Computed values

In2O7Ti2 (C2/m), H-on-O substitution (2-fold site), 1/21 substitution by r2SCAN meta-GGA -> lattice parameter a 6.442 Å, cell length b 9.127 Å, c lattice constant 5.242 Å, mean dopant–neighbour distance over the 2 closest atoms 1.820 Å, ΔV_atom/V_atom 0.213 %